First-principles data

We ran r2SCAN-D4//ωB97X-D3(BJ) on the gas-phase dissociative electron attachment e⁻ + SiH3(NHtBu) → SiH3 + NHtBu⁻ (remark: not checked against measurements) and found that its thermochemical threshold energy at 0 K is 3.14 eV.
When electron-impact ion-pair formation from gas-phase IrI(CO)2 giving Ir(CO)2⁺ and I⁻ is calculated with CCSD(T)//ωB97X-D3(BJ) (remark: not checked against measurements; a ground state's spin is unsure), the thermochemical threshold energy at 0 K is 8.32 eV.
We ran PBE0-D3(BJ)//ωB97X-D3(BJ) on the gas-phase dissociative electron attachment e⁻ + VO(OiPr) → VO⁻ + OiPr (remark: not checked against measurements) and found that its thermochemical threshold energy at 0 K is 2.87 eV.
We ran ωB97M-V//ωB97X-D3(BJ) on the gas-phase dissociative electron attachment e⁻ + BCl2(OSiMe3) → BCl(OSiMe3)⁻ (as loosely held pieces) + Cl (remark: not checked against measurements) and found that its thermochemical threshold energy at 0 K is 3.87 eV.
When the gas-phase ion-pair formation e⁻ + SnMe(NMe2) → Sn(NMe2)⁺ + CH3⁻ + e⁻ is calculated with CCSD(T)//ωB97X-D3(BJ) (remark: not checked against measurements), the thermochemical threshold energy at 0 K is 8.71 eV.
When the gas-phase dissociative ionization e⁻ + AsCl2(SMe) → AsCl2 + SMe⁺ + 2 e⁻ is calculated with CCSD(T)//ωB97X-D3(BJ) (remark: not checked against measurements), the thermochemical threshold energy at 0 K is 11.71 eV.
When the ionizing collision of an electron with a free BeF2 molecule producing BeF + F⁺ + 2e is calculated with PBE0-D3(BJ)//ωB97X-D3(BJ) (remark: not checked against measurements), the thermochemical threshold energy at 0 K is 24.34 eV.
We ran r2SCAN-D4//ωB97X-D3(BJ) on dissociative electron attachment to gas-phase BCl2(OH) yielding Cl⁻ and BCl(OH) (remark: not checked against measurements) and found that its thermochemical threshold energy at 0 K is 1.44 eV.
We ran r2SCAN-D4//ωB97X-D3(BJ) on the gas-phase dissociative ionization e⁻ + TiCl3(StBu) → TiCl3⁺ + StBu + 2 e⁻ (remark: not checked against measurements) and found that its thermochemical threshold energy at 0 K is 11.65 eV.
We ran r2SCAN-D4//ωB97X-D3(BJ) on the gas-phase dissociative electron attachment e⁻ + TeMe(NCO) → Te(NCO) + CH3⁻ (remark: not checked against measurements) and found that its thermochemical threshold energy at 0 K is 2.18 eV.
When the gas-phase ion-pair formation e⁻ + GaEtCl → GaCl⁻ + C2H5⁺ + e⁻ is calculated with B2GP-PLYP-D3(BJ)//ωB97X-D3(BJ) (remark: not checked against measurements), the thermochemical threshold energy at 0 K is 8.60 eV.
We ran ωB97M-V//ωB97X-D3(BJ) on the gas-phase DI channel e⁻ + ReBr5 → 2e⁻ + ReBr4⁺ + Br (remark: not checked against measurements) and found that its thermochemical threshold energy at 0 K is 9.85 eV.